formula	case	functional	remark	result
thermal atomic layer deposition of NiSi on Ni/Si-terminated NiSi(111) using Ni(Me-amd)2 followed by Si2H6	doses: 10 Pa for 2 s then 100 Pa for 10 s, with 5 s purges, Me-amd: N,N'-dimethylacetamidinate	a mean-field microkinetic model on rev-vdW-DF2 (worse than guessing on published processes)	this model missed its lab check; growth from the precursor alone may be false; the precursor already loosens a ligand as it lands; the model has no sink for the precursor's carbon, so any that stays limits growth; saturation is unsure, as dense layers rebuild the surface; unlimited, CVD-like growth from an endless supply of gas, off the film's composition, with solid C favoured	net Ni atom uptake per ALD cycle at 200 °C 3.4 atoms/nm²; net Si atom uptake per ALD cycle at 200 °C 6.9 atoms/nm²; net Ni atom uptake per ALD cycle at 300 °C 3.2 atoms/nm²; net Si atom uptake per ALD cycle at 300 °C 6.3 atoms/nm²
thermal atomic layer deposition of NiSi2 from NiCl2 followed by SiH2I2 on the Si-terminated NiSi2(111) surface	doses: 10 Pa for 2 s then 100 Pa for 10 s, with 5 s purges	a mean-field microkinetic model on r2SCAN+rVV10//rev-vdW-DF2 (worse than guessing on published processes)	this model missed its lab check; growth from the precursor alone may be false; some by-products' volatility is assumed; saturation is unsure, as dense layers rebuild the surface; no growth of NiSi2; that may be false, as this functional puts deposition too far uphill	net Ni atom uptake per ALD cycle at 400 °C 0.067 atoms/nm²; net Si atom uptake per ALD cycle at 400 °C 0.025 atoms/nm²
Ni-terminated Ni2Si(100) surface (δ phase, cell edges b < a < c) dosed with Ni(PF3)4 and then SiH4 during thermal ALD of Ni2Si	doses: 10 Pa for 2 s then 100 Pa for 10 s, with 5 s purges	a mean-field microkinetic model on RPBE//rev-vdW-DF2 (worse than guessing on published processes)	this model missed its lab check; growth from the precursor alone may be false; saturation is unsure, as dense layers rebuild the surface; no growth of Ni2Si; that may be false, as this functional puts deposition too far uphill	net Ni atom uptake per ALD cycle at 400 °C 0.00 atoms/nm²; net Si atom uptake per ALD cycle at 400 °C 0.00 atoms/nm²